Computed values

DFT (r2SCAN) run on Sb2Se5Sn2 (space group No. 62) finished: incompressibility = 21 GPa
DFT (r2SCAN) run on ferropseudobrookite (FeO5Ti2) finished: incompressibility = 189 GPa
r2SCAN+rVV10 run on S2Sc2Se (space group No. 71) finished: incompressibility = 62 GPa
DFT (r2SCAN) run on As2Gd3Te (space group No. 12) finished: incompressibility = 73 GPa